First-principles data

Calculations on an N atom (in C6H18N3Si; bonded to 2 C and Si, and to Si of the surface; N-C 1.49 to 1.50 Å, N-Si 2.02 Å, N-surface Si 1.81 Å) of reacted SiH(NMe2)3 (split into C6H18N3Si (on N and Si) and H (on N)) on clean β-Si3N4(0001) surface (adsorbate coverage of 0.67 per nm²) with PBEsol ΔSCF on r²SCAN+rVV10 geometries (remark: not checked against measurements; the surface is metastable, as it has a lower form; other products may be lower) yield a N 1s CLS (ref.: N bonded to 2 C and Si in SiH(NMe2)3 gas) of 1.80 eV. Calculations on an N atom (in C11H24HfN3, which has no bond to the surface; bonded to 2 C and Hf; one of 2 alike) of reacted HfCp(NMe2)3 (turned into C11H24HfN3 (with H from the slab, with no bond to the surface)) on H-covered Ru(0001) (θ = 1 ML, fcc sites) (adsorbate coverage of 0.99 per nm²) with RPBE ΔSCF on r²SCAN+rVV10 geometries (remark: not checked against measurements; other products may be lower; the hole is probably overscreened in this small cell; a charge-transfer final state, so the main line may lie higher) yield a core-level N 1s binding-energy shift (relative to N bonded to 2 C and Hf in gaseous HfCp(NMe2)3, a mean over 3 such atoms, after adding the adsorbate-free surface's work function) of 1.22 eV. Calculations on an N atom (in C4H13HfN2O; bonded to 2 C and Hf, and to Hf of the surface) of the adsorbed product of the step O-Hf(NMe2)3* + H2O → O-Hf(NMe2)2(OH)* + HNMe2 (earlier: Hf(NMe2)4 binds at O-H and loses NMe2 as HNMe2) on amorphous HfO2 with 6.7 OH per nm² (coverage 0.84 per nm²) with r²SCAN ΔSCF on r²SCAN+rVV10 geometries (remark: not checked against measurements; one small patch, and a learned potential made the glass; the product may have lower forms) yield a N 1s core-level shift with respect to N bound to 2 C and Hf in gas-phase Hf(NMe2)4 of -0.44 eV, an initial-state contribution to the N 1s core-level shift relative to N bonded to 2 C and Hf in gas-phase Hf(NMe2)4 of 0.48 eV and a final-state contribution to the N 1s binding energy shift relative to N bonded to 2 C and Hf in gas-phase Hf(NMe2)4 of -0.92 eV. Calculations on an N atom (bonded to 1 Si at 1.76 Å and 3 Ga at 1.98 to 2.04 Å; bonded to the added Si; 1.4 Å into the GaN from the interface at the Ga face (0001) of GaN) at a Ga dangling bond (backed by three N) with Si in place of the Ga (charge +1; spin moment 1 μB; 0.9 Å into the GaN from the interface at the Ga face (0001) of GaN) in a stack of SiO2 on polar-face GaN with HSE06 ΔSCF (remark: atoms' shifts narrowly missed their lab check; one small model of the interface; the mean of any spin-split line) yield a N 1s BE shift vs. the same atom without the defect of 1.04 eV. With HSE06 ΔSCF, we obtain for an N atom (bonded to 4 Ga at 1.95 to 2.00 Å; 3.1 Å from the defect's centre; 6.2 Å into the GaN from the interface at the N face (000-1) of GaN) at an N vacancy (charge 0; spin moment 1 μB; 6.2 Å into the GaN from the interface at the N face (000-1) of GaN) in a stack of fully strained Al0.25Ga0.75N on (0001) GaN (remark: atoms' shifts narrowly missed their lab check; one small model of the interface; the alloy is an ordered stand-in; the mean of any spin-split line) an EB(N 1s) − ⟨EB⟩(N 1s inside defect-free GaN) of 0.01 eV. Calculations on an N atom (bonded to 3 Si at 1.70 to 1.78 Å; 1.8 Å from the defect's centre; 3.7 Å into the amorphous Si3N4 from the interface at the N face (000-1) of GaN) at a Si dangling bond (backed by three N) (charge 0; spin moment 1 μB; 5.1 Å into the amorphous Si3N4 from the interface at the N face (000-1) of GaN) in a stack of Si3N4 on polar-face GaN with HSE06 ΔSCF (remark: atoms' shifts narrowly missed their lab check; one small model of the interface; the mean of any spin-split line) yield a N 1s BE shift vs. the same atom without the defect of -0.05 eV. Calculations on an N atom (bonded to 2 C and Hf, and to Ga of the surface; N-C 1.47 to 1.48 Å, N-Hf 2.51 Å, N-surface Ga 1.94 Å; one of 2 alike) of intact adsorbed HfCp(NMe2)3 on clean β-Ga2O3(010) surface (adsorbate coverage of 0.73 per nm²) with HSE06 ΔSCF on r²SCAN+rVV10 geometries (remark: not checked against measurements; the surface is metastable, as it has a lower form; partly dissociated, with a bond stretched by over 18%; a bond of the surface opens) yield a core-level N 1s binding-energy shift relative to N bonded to 2 C and Hf in gaseous HfCp(NMe2)3, a mean over 3 such atoms of 1.60 eV. With PBEsol ΔSCF on r²SCAN geometries, we obtain for arsenic replacing nitrogen paired with a gallium-site vacancy (As_N–V_Ga) in wurtzite GaN (charge -3, atom: N with 3 Ga at 1.84 to 1.86 Å, 2.2 Å from the defect) (remark: such values missed their lab check) a ΔEB(N 1s) relative to the perfect crystal of -2.45 eV. Calculations on an N atom (in a molecule with no bond to the surface; bonded to 2 C and Si; accepting an H bond from O) of intact adsorbed trimethyl(pyrrolidino)silane on hydroxylated α-Al2O3(0001) surface with 15.3 bridging OH groups per nm² (adsorbate coverage of 0.73 per nm²) with PBEsol ΔSCF on r²SCAN+rVV10 geometries (remark: not checked against measurements) yield a core-level N 1s binding-energy shift (relative to N bonded to 2 C and Si in gaseous SiMe3(NC4H8)) of -0.57 eV. Calculations on nitrogen replacing oxygen paired with scandium replacing magnesium (N_O–Sc_Mg) in cubic magnesium oxide (MgO) (Fm-3m) (charge 0, atom: N with 1 Sc at 2.00 Å and 5 Mg at 2.10 Å, part of the defect) with HSE06 ΔSCF on r²SCAN geometries (remark: such values missed their lab check) yield a N 1s BE shift referenced to the nitrogen-on-oxygen defect with charge -1 of 1.06 eV. Calculations on an N atom (in C8H24N4Ta; bonded to 2 C and Ta; N-C 1.44 to 1.46 Å, N-Ta 2.10 Å; one of 2 alike) of the adsorbed product of the step O-H* + Ta(NMe2)5 → O-Ta(NMe2)4* + HNMe2 on (0001) face of wurtzite-structure ZnO after hydroxylation, carrying 5.6 OH bridges per nm² (adsorbate coverage of 0.92 per nm²) with PBEsol ΔSCF on r²SCAN+rVV10 geometries (remark: not checked against measurements; the slab has an unscreened polarization field; the product may have lower forms) yield a ΔBE(N 1s) referenced to N with 2 C neighbors and one Ta neighbor in gaseous Ta(NMe2)5, 5-atom average of -2.51 eV. With HSE06 ΔSCF on r²SCAN geometries, we obtain for germanium replacing zirconium paired with nitrogen replacing oxygen (Ge_Zr–N_O) in monoclinic ZrO2 (charge +3, on the O site with 3 Zr at 2.05 to 2.16 Å, atom: N with 2 O at 1.40 to 1.45 Å, 1 Ge at 1.89 Å and 1 Zr at 2.50 Å, part of the defect) (remark: such values missed their lab check) a N 1s BE shift referenced to the nitrogen-on-oxygen defect with charge -1 of 6.98 eV. Calculations on an N atom (bonded to 1 H at 1.02 Å and 2 Si at 1.69 to 1.72 Å; 2.8 Å from the defect's centre; 2.8 Å into the amorphous Si3N4 from the interface at the metal face (0001) of Al0.25Ga0.75N) at an N dangling bond (backed by two Si and one Ga) (charge -1; 1.1 Å into the amorphous Si3N4 from the interface at the metal face (0001) of Al0.25Ga0.75N) in a stack of Si3N4 on the polar faces of Al0.25Ga0.75N with HSE06 ΔSCF (remark: atoms' shifts narrowly missed their lab check; one small model of the interface) yield a N 1s BE shift vs. the same atom without the defect of -0.81 eV. With r²SCAN ΔSCF on HSE06 geometries, we obtain for an N atom (bonded to 3 Si at 1.68 to 1.75 Å; 2.7 Å from the defect's centre; 1.4 Å into the amorphous Si3N4 from the interface) at an N dangling bond (backed by two Si) with Se in place of the N (charge -2; 3.7 Å into the amorphous Si3N4 from the interface) in a stack of SiO2 over Si3N4 (remark: atoms' shifts narrowly missed their lab check; one small model of the interface; atoms move off their sites) a N 1s CLS vs. mean BE inside defect-free a-Si3N4 of -2.63 eV. Calculations on an N atom (in C4H13N2Si; bonded to 2 C and Si) of the adsorbed product of the step SiH(NMe2)3 → SiH(NMe2)2* + NMe2* on TiN(100) (clean surface) (adsorbate coverage of 0.86 per nm²) with r²SCAN ΔSCF on r²SCAN+rVV10 geometries (remark: not checked against measurements; the program warned about the relaxation's electronic state; the product may have lower forms; the hole is probably overscreened in this small cell) yield an EB(N 1s) + Φ(adsorbate-free surface) − EB(N 1s, N bonded to 2 C and Si in gas-phase SiH(NMe2)3) of -1.99 eV and a final-state (screening) part of the N 1s shift (relative to N bonded to 2 C and Si in gaseous SiH(NMe2)3, after adding the adsorbate-free surface's work function) of -1.65 eV. With PBEsol ΔSCF on r²SCAN+rVV10 geometries, we obtain for an N atom (bonded to H, C and N) of intact adsorbed 1,2,4-triazole on amorphous SiO2 bearing 4.1 fluorine atoms per square nanometer (adsorbate coverage of 0.69 per nm²) (remark: not checked against measurements; one small patch, and a learned potential made the glass; the surface is metastable, as it has a lower form) a core-level N 1s binding-energy shift (relative to N bonded to H, C and N in gaseous triazole) of 0.79 eV.